Simulation summary

Within HSE06, the ordered Hg₀.₂₅Zn₀.₇₅S (112̄0) surface in P3m1 (7.7 Å slab) is found to have an ionization energy of 6.66 eV.
Within r2SCAN+rVV10, the CrTiZrN₃ (110) surface in I4mm (6.5 Å slab) is found to have a work function of 2.93 eV.
BiIn₃S₆ in P2₁/m was studied in r2SCAN, where its average volume per atom equals 24.1 Å^3/atom.
Within PET-OMat-S (machine-learned potential), the (010) surface of Cu2HgSiS3Se in Cm (3.9 Å film) is found to have a surface energy of 0.33 J m⁻².
Y2FeIrGa4 in Amm2 was studied in PBEsol (remark: not the ground state), where its net spin moment equals 0.25 μB/atom.
Within TM, La4GePTe2 in P2/m is found to have a DOS within ~0.4 eV of EF of 0.335 states/eV per atom.
A neutral Al-on-Ti antisite in Ti2Co3Al in P4/mmm (24-atom cell) was studied in PBEsol, where its DOS within ~0.4 eV of EF equals 0.763 states/eV per atom, its near-EF spin polarization equals 20.42 %, its net magnetic moment of the simulation cell (spin only) equals 6.449 Bohr magnetons and its maximum spin magnetic moment on a single atom equals 0.773 Bohr magnetons.
A Cd-for-In substitution (site 1 of 5) in Au₄In₅Sn₃ in R3m (6.67% Cd substitution) was studied in TASK, where its DOS within ~0.4 eV of EF equals 0.317 states/eV per atom.
Within r2SCAN, the Hf₂IrSi₂ (100) surface in P4/mbm (9.3 Å slab) is found to have a work function of 3.99 eV.
Within r2SCAN, a Ta-for-vanadium substitution in VAgGa in P4/nmm (substitution level 1/8) is found to have a lattice constant a of 3.150 angstrom, a lattice parameter c of 9.321 angstrom, a mean dopant–neighbour distance over the 9 closest atoms of 2.675 angstrom and an atomic volume change ΔΩ/Ω0 of 1.798 %.
A Hg-for-Na substitution in NaAg₃HfS₄ in P4̄3m (substitution level 1/4) was studied in r2SCAN0, where its calculated energy gap between occupied and unoccupied states equals 1.827 eV, its net magnetic moment of the simulation cell (spin only) equals 1 Bohr magnetons and its maximum spin magnetic moment on a single atom equals 0.410 Bohr magnetons.
Within LDA, the (100) surface of InGaN2 in Pmc21 (8.3 Å film) is found to have an electron affinity χ of 4.86 eV.
A Cl-for-O substitution in Ba₂MgB₂O₆ in R3̄m (substitution level 1/24) was studied in LDA, where its net magnetic moment of the simulation cell (spin only) equals 1 Bohr magnetons and its maximum spin magnetic moment on a single atom equals 0.405 Bohr magnetons.
Within HSE06, a Sb-for-P substitution (site 2 of 2) in In₅P₃S₃ in Pm (substitution level 1/9) is found to have a calculated largest energy gap near the Fermi level of 1.488 eV and a calculated energy gap between occupied and unoccupied states of 1.488 eV.
Within HISS, the (11-20) surface of Ti2InN in R3m (6.1 Å film) is found to have a work function of 3.51 eV.
The (100) surface of BaPtNiAl5 in Imm2 (6.2 Å film) was studied in r2SCAN, where its DOS within ~0.2 eV of EF equals 0.561 states/eV per atom.